At the r2SCAN molecular dynamics level, one impact of a neutral 6.8 eV Xe atom on clean (111) surface of platinum (θ_i = 45° from the normal, impact parameters b_1 = 1.31 Å and b_2 = 1.61 Å (both top-layer Pt), T_s = 0 K, depth = 0 at the topmost host atom, negative above) (remark: one trajectory, not a mean) shows a gain in potential energy (at 129.2 fs) of 2.62 eV, a gain in potential energy (at 135 fs) of 2.60 eV, a gain in potential energy (at 191.3 fs) of 1.64 eV, a gain in potential energy (at 243.1 fs) of 1.68 eV, a gain in potential energy (at 294.7 fs) of 1.37 eV and a gain in potential energy (at 346.7 fs) of 0.90 eV. At the r2SCAN molecular dynamics level, the recoil ejection of SiCl from the surface of H-passivated Si(111) (one H per top-layer Si) after substitution of Cl for H at 7.8 nm⁻² (recoil: 8.435 eV to whole SiCl, direction: outward normal, Si-Si bonds to surface: 3, depth of group's Si below highest atom: 2.06 Å, cell: 1.15 nm², temperature: 0 K, one trajectory) shows a gain in potential energy (at 140.08 fs) of 6.81 eV and a gain in potential energy (at 181.07 fs) of 6.52 eV. According to r2SCAN molecular dynamics, one impact of a neutral 8 eV He atom on bare W(100) (incident along the normal, on a line that passes 1.27 Å from W at the top and 1.01 Å from W 1.5 Å below the top, slab at 0 K, depths below the host's highest atom, negative above it) (remark: one trajectory, not a mean) has a gain in potential energy (at 19.6 fs) of 4.37 eV, a gain in potential energy (at 24.9 fs) of 4.85 eV, a gain in potential energy (at 34.2 fs) of 2.41 eV, a gain in potential energy (at 41.9 fs) of 0.98 eV, a gain in potential energy (at 49 fs) of 0.41 eV and a gain in potential energy (at 55.8 fs) of 0.25 eV. At the r2SCAN molecular dynamics level, one impact of a neutral 5 eV H atom on fluorinated (-111) facet of m-HfO2 carrying 18.3 F per nm² (incident along the normal, aimed at a point 0.1 Å from the highest Hf atom, on a line that passes 0.54 Å from F 1.8 Å above the top and 0.10 Å from Hf at the top, slab at 0 K, depths below the host's highest atom, negative above it) (remark: the total energy wasn't well conserved; one trajectory, not a mean) shows a gain in potential energy (at 81.8 fs) of 0.52 eV. According to r2SCAN molecular dynamics, one impact of a neutral 5 eV Ar atom on (0001) plane of graphite (θ_i = 45° from the normal, impact parameters b_1 = 1.90 Å and b_2 = 0.92 Å (both top-layer C), T_s = 0 K, depth = 0 at the topmost host atom, negative above) (remark: the total energy wasn't well conserved; one trajectory, not a mean) has a gain in potential energy (at 80.6 fs) of 1.56 eV, a gain in potential energy (at 98.8 fs) of 1.28 eV, a gain in potential energy (at 117 fs) of 1.28 eV, a gain in potential energy (at 135.2 fs) of 1.38 eV, a gain in potential energy (at 153.3 fs) of 0.92 eV and a gain in potential energy (at 194.9 fs) of 0.45 eV.